ωB97M-V/C-PCM//B3LYP-D4 run on the aqueous cleavage of the Si-Cl bond of Si(SiH3)3-Cl (a cluster model of silicon after a halogen's etch) by acid hydrolysis with H3O⁺, no further explicit waters, etchant at 1 mol/L, direct path with no adduct (remark: this method missed its lab check; with so few waters the barrier may be far off) finished: free energy of activation ΔG_act (25 °C, max. rise from reactants or any prior minimum) = 170.3 kJ/mol, base-10 logarithm of the per-bond Eyring rate in s⁻¹ at 25 °C and an etchant concentration of 1 mol L⁻¹ = -17.0
LAK on r2SCAN geometries run on amorphous oxide of In and Zn in the atomic ratio 1:2, H atom (neighbours Zn at 1.67 Å (which has 3 O), Zn at 1.83 Å (3 O); nearest O at 2.87 and 3.06 Å) at an O vacancy holding one H (charge +1; as H on metal; the missing O was bonded to 4 Zn; nearest metals Zn at 1.9 Å, Zn at 1.9 Å, Zn at 2.4 Å, Zn at 3.1 Å and Zn at 3.2 Å) (remark: such values missed their lab check, which had only other elements; a learned potential made the glass) finished: ²H NMR quadrupolar coupling parameter C_Q = 0.057 MHz, asymmetry parameter of the nuclear quadrupole interaction = 0.34
LAK on r2SCAN geometries run on amorphous indium gallium zinc oxide with an atomic ratio of In:Ga:Zn = 10:1:1, O atom (bonded to 4 In; 2.90 Å from the defect) at interstitial H (charge -1; as a hydroxyl; nearest metals In at 2.6 Å, In at 2.6 Å, In at 2.7 Å, In at 2.8 Å and In at 3.1 Å) (remark: such values missed their lab check; a learned potential made the glass; it may ionize in a larger cell; metals trap two of the electrons, and in HSE06 such forms are almost never as stable as charge +1) finished: ¹⁷O quadrupole coupling constant (C_Q) = 2.45 MHz
PBEsol run on bare (110)-oriented Mo, band of the symmetric C-H stretch of CH3 bonded to three Mo (one mode per cell) at the reacting site after the step GaMe3 → GaMe2* + Me*, simulation cell of 1.1 nm² (remark: the product may have lower forms) finished: average length of the stretching bonds = 1.135 Å
r2SCAN run on an extra In atom in amorphous La2O3, charge +1, mean over cells (remark: a learned potential made the glass) finished: Bader charge on the indium (In) atom before migration = 0.66 e, M_tot (initial state of migration) = 0.0 μB, minimum In–neighbour separation at the beginning of the migration path = 2.18 Å, strain energy of the glass in the initial state of migration = -0.43 eV
optB86b-vdW on r2SCAN geometries run on Ti2AlC [P63/mmc], Zn on Ti's site (remark: not checked against measurements) finished: solution energy of Zn relative to bulk Zn and bulk Ti = 3.09 eV
ωB97M-V/SMD//B3LYP-D4 run on second TS in the aqueous In-N bond-breaking reaction between H₃PO₄ and the In(OH)₂(H₂O)-NH₂ cluster model of InN, 3 further explicit waters, etchant at 1 mol/L, a path on which the metal first binds the new group; at this point: In-O forms finished: In-N Wiberg bond order (bond to the leaving group) = 0.40, IAO net charge q(In) of the central atom = 1.59 e, IAO atomic charge on the departing N atom = -0.81 e, bond order (Wiberg) of the nascent In–O bond = 0.11
HSE06-D3//r2SCAN+rVV10 run on SiH(NMe2)3 adsorbed on GaN(0001), with NH2 on three in four of the top Ga atoms and NH3 on the rest, non-dissociative adsorption, θ = 0.95 nm⁻² (remark: not checked against measurements; the slab has an unscreened polarization field) finished: Ead (negative values indicate attraction to the surface) = -0.67 eV
LAK on r2SCAN geometries run on amorphous oxide of Ga and Zn in the atomic ratio 1:1, O atom (bonded to 1 Ga and 2 Zn; 3.16 Å from the defect) at an O vacancy holding one H (charge +1; as H on metal; the missing O was bonded to 1 Ga and 3 Zn; nearest metals Zn at 2.0 Å, Zn at 2.0 Å, Ga at 2.1 Å, Zn at 2.1 Å and Ga at 3.2 Å) (remark: such values missed their lab check; a learned potential made the glass; the sign means little, as η is near 1) finished: ¹⁷O quadrupole coupling constant (C_Q) = 4.29 MHz
harmonic transition-state theory on r2SCAN+rVV10//rev-vdW-DF2 run on dissociative step HfBr → Hf + Br with all species adsorbed on Hf/N-terminated HfN(100) (remark: the same calculation in rev-vdW-DF2 missed its lab check on barriers) finished: log10(k1/s⁻¹), forward step, T = 200 °C = 5.5, log10(k1/s⁻¹), forward step, T = 300 °C = 6.7, log10(k1/s⁻¹), forward step, T = 400 °C = 7.6, 300 °C reverse rate constant per site at unit coverages, log10(k/s⁻¹) = 10.9
rev-vdW-DF2 on r2SCAN+rVV10 geometries run on amorphous SiOₓ with x = 1.75 (modelled as Si40O70), reaction Si-O + HCl → Si-Cl + H-O of one molecule with one Si-O bond, at one 1.64 Å bond picked for a low product, with the attacked Si bonded to 3 O and 1 Si, and the leaving O to 2 Si at an angle of 139° to the bond (remark: barely checked against measurements; the glass is a bond-switching model; probably about 0.2 eV too low, to judge by coupled cluster on molecules) finished: barrier height ΔE‡ relative to the infinitely separated molecule and glass = 1.20 eV, activation barrier ΔE‡ referenced to the molecule's most stable precursor state at the bond = 0.47 eV
r2SCAN-D4//ωB97X-D3(BJ) run on the gas-phase protolysis GeH3I + HI → GeH2I2 + H2 finished: 298 K reaction enthalpy = -67.0 kJ/mol
r2SCAN run on amorphous oxide of In and Ga in the atomic ratio 1:2, In atom (bonded to 5 O; 2.54 Å from the defect) at an O vacancy holding two H (charge +2; as one H on metal and a hydroxyl; the missing O was bonded to 2 Ga; nearest metals Ga at 1.8 Å, Ga at 2.0 Å, Ga at 2.7 Å, In at 3.3 Å and In at 3.5 Å) (remark: such values missed their lab check, which had only other elements; a learned potential made the glass) finished: C_Q(¹¹⁵In) = 301 MHz, asymmetry parameter of the nuclear quadrupole interaction = 0.41
LAK on r2SCAN geometries run on amorphous oxide of In and Ga in the atomic ratio 1:5, Ga atom (bonded to 4 O; 2.67 Å from the defect) at interstitial H (charge -1; as a hydroxyl; nearest metals Ga at 2.4 Å, Ga at 2.6 Å, Ga at 2.7 Å, Ga at 2.7 Å and Ga at 2.8 Å) (remark: such values missed their lab check; a learned potential made the glass; metals trap two of the electrons, and in HSE06 such forms are almost never as stable as charge +1) finished: ⁷¹Ga quadrupole coupling constant (C_Q) = -20.8 MHz
a collision-limit estimate on PBE0-D3(BJ) run on the gas-phase reaction W(CO)5(PF3) → W(CO)4(PF3) + CO (remark: not checked against measurements) finished: upper-bound log10 k(p→∞) at 200 °C, with k in s⁻¹ = -4.1, upper-bound log10 k(p→∞) at 300 °C, with k in s⁻¹ = -0.2, upper-bound log10 k(p→∞) at 400 °C, with k in s⁻¹ = 2.6
HSE06 run on interstitial Cl in a non-crystalline In-Ga-Zn mixed oxide (In:Ga:Zn = 3:1:1 by moles of metal) (remark: a learned potential made the glass; not checked against measurements; a lower hop is often missed; one hop doesn't show how mobile it is) finished: site-to-site standard deviation of the lowest single-hop migration barrier of Cl in charge state -1 = 0.52 eV
RPBE//r2SCAN+rVV10 run on Pt(111) surface, no adsorbates or surface termination groups, reaction OH* → O* + H* (ligand's decomposition on a metal; following H2O → OH* + H), surface supercell of 1.07 nm² (remark: not checked against measurements; its electronic state is in doubt) finished: ΔrE = 0.41 eV, ΔEr to the product at the lowest-energy site found = 0.13 eV
r2SCAN+rVV10 run on (110) RuAl with 1.0 F nm⁻² on its terrace, etch step *RuF3 + *F → RuF4(g) (the Ru is an adatom, and takes F from the terrace), cell area 1.00 nm² (remark: not checked against measurements; r2SCAN+rVV10's magnetism here may be an artefact) finished: E(adsorbed product, lowest form found) − E(reactant state) = 0.48 eV
optB88-vdW//rev-vdW-DF2 run on reaction Ni(acac)2* → Ni(CH3C(O)CHC(CH2)O)(acac)* + H* on Ni/Si-terminated NiSi(111) precovered with 1.3 acac per nm², 1.54 nm² cell, acac: acetylacetonate (remark: the same calculation in rev-vdW-DF2 missed its lab check on clean surfaces' barriers) finished: activation energy from the adsorbed reactant = 1.19 eV, apparent activation energy relative to the gas-phase reactant = -0.95 eV
RPBE//rev-vdW-DF2 run on reaction H2* + F* → HF* + H* on Ru/Si-terminated CsCl-type RuSi(110) precovered with 15.4 F per nm², A = 0.97 nm² (remark: the surface itself rearranges; the layer rearranges into a lower form than its reference; an adsorbed state may be short-lived; the layer has a lower arrangement that the search missed; the search may have missed a lower arrangement of the layer; may include a further rebuilding of the surface; the layer is metastable) finished: activation energy relative to the separately adsorbed reactants = 0.09 eV, ETS − E(separately adsorbed products) = 1.44 eV
r2SCAN-D4//ωB97X-D3(BJ) run on reaction Cr(CO)₅(PH₃)(g) + e⁻ → Cr(CO)₅⁻(g) + PH₃⁺(g) + e⁻ (remark: not checked against measurements) finished: thermodynamic threshold (T = 0 K) = 8.80 eV
HSE06 ΔSCF on r2SCAN+rVV10 geometries run on Si(100)-(2×1), with one H on each dimer atom, surface Si atom (bonded to H and 2 Si, and to O of the adsorbate; level with the adsorbate-free surface's top heavy atom) beside reacted MoOCl4 (split into Cl4Mo (on H) and O (on Si)), coverage 0.85 per nm² (remark: its lab check passed, but had no case like this; other products may be lower) finished: Si 2p3/2 BE (vs. E_vac of the adsorbate-free surface, one-point calibration to experiment) = 105.36 eV, Si 2p3/2 binding energy shift relative to the substrate peak = 1.44 eV
r2SCAN+rVV10 run on initially bare Ag(111), after adsorbing 3.5 O per nm², reaction 1/2 O2(g) → O(surface), 0.86 nm² cell (remark: this method missed its lab check) finished: integral reaction energy at this coverage, averaged from zero coverage = -0.60 eV, avg. reaction energy, initial coverage 1.2 nm⁻², final coverage as stated = -0.58 eV
r2SCAN+rVV10 run on initially bare tetragonal SrTiO3(001), SrO-ended, after replacing 5.0 O per nm² by 2 Br each, reaction O(surface) + Br2(g) → 2 Br(surface) + 1/2 O2(g), 1.21 nm² cell (remark: not checked against measurements; a rebuilt layer, which a real surface needn't reach) finished: integral reaction energy at this coverage, averaged from zero coverage = -1.06 eV